[SevenNet-0 (machine-learned potential)] CdZn4S5 in R3m: V/N = 21.4 Å3/atom
[HSE06@PBE] K2Sb2Al2O7 in P-3m1, sheared by +2.4% between the [1-100] and [0001] axes: calculated energy band gap = 4.46 eV
[DFT (LDA)] SnGe in R-3m (remark: doubtful): mean density of states in a window of roughly ±0.2 eV centred on EF = 0.079 states/eV per atom
[DFT-PBEsol] Ni2BiSb in P-6m2: ΔEf = -0.18 eV atom⁻¹
[DFT (LDA)] SrTi2ZrO6 in R32: net spin moment = 0.11 μB per atom
[DFT-PBEsol] WMoO6 in Pmm2, +1% biaxial strain in the (010) plane: elastic strain energy = 2.835 meV per atom, ⟨σ∥⟩ (tension positive) = 3.535 GPa
[PBE+D3(BJ)] InBi3Te3 in R3m, (0001) biaxial strain, ε = +2%: V/N = 32.6 Å3/atom
[DFT-PBEsol] PbGeSi4N8 in Pm: calculated energy band gap = 1.52 eV